DFT results

the (010) monoclinic PdAuBi4 surface (space group P21/c, monoclinic) (t_film = 13.6 Å) was studied in PET-OMat-S (machine-learned potential), where its surface energy γ equals 0.3 J/m².